DFT results

| Formula | Space group | System | Functional | Remark | Result |
|---|---|---|---|---|---|
| NbSnS$_{4}$ | No. 187 | - | r2SCAN+D3(BJ) | - | V/N 21.0 Å³/atom |
| molybdenum (Mo) | No. 225 | - | DFT-PBEsol | doubtful: the cell is unstable against strain in DFT | C$_{11}$ 128.3 GPa; C$_{12}$ 317.8 GPa; C$_{44}$ 0.34 GPa |
| VSe2 | - | sheet | DFT-PBE | - | lattice parameter a 3.349 Å; mean nearest-neighbour distance 2.495 Å; vertical distance between the top and bottom atoms 3.153 Å |
| RuCo$_{3}$NiSi$_{10}$ | No. 8 | P = 8 GPa | DFT (LDA) | doubtful: the cells may differ in a second way, such as a distortion that only some of them made, so their differences needn't come from the stated change | average DOS within approximately ±0.4 eV of the Fermi level 0.278 states/eV per atom |